MgCu2Si2 (space group I4/mmm), (103) surface by GGA-PBEsol -> surface energy 1.21 J/m2
Ni3Ge (space group Pmmn), (001) facet, ISPIN = 1 by r²SCAN -> surface energy 1.61 J/m2
TlVCl6 (space group C2/c), (001) facet by r²SCAN+rVV10 -> surface energy 0.22 J/m2
Zr2NbC3 (space group P63/mmc), (10-13) facet by r²SCAN -> surface energy 2.46 J/m2
CaGdTiTaO7 (space group Imma), (011) facet by r²SCAN -> surface energy 1.29 J/m2
Fe2CoNi (space group Pmmm), (104) facet by r²SCAN -> surface energy 2.17 J/m2
SrMgMo3O8 (space group P63mc), (10-10) surface by r²SCAN+U (remark: may be polar) -> surface energy 1.22 J/m2
Gd2Si2O7 (space group P-1), (01-1) surface by r²SCAN -> surface energy 1.16 J/m2
ordered MgHg0.5Cd0.5ZnAs2 (space group I41cd), (110) facet by r²SCAN -> surface energy 0.55 J/m2
ZnBe31O32 (space group P3m1), (10-10) facet by r²SCAN -> surface energy 1.44 J/m2
BaPt2S3 (space group P41212), (102) facet by r²SCAN (remark: may be polar) -> surface energy 0.86 J/m2
Zn2AuAlTe4 (space group I-42m), (101) surface by r²SCAN -> surface energy 0.30 J/m2
Cu10Si3 (space group P-43m), (110) facet by r²SCAN -> surface energy 1.26 J/m2
Hg3UO6 (space group R-3), (12-32) facet by r²SCAN -> surface energy 0.35 J/m2
ordered Mg0.5Hg0.25Cd0.25S (space group P-42m), (001) facet by r²SCAN -> surface energy 0.48 J/m2
beryllium telluride (space group P63mc), (11-20) facet by r²SCAN -> surface energy 0.42 J/m2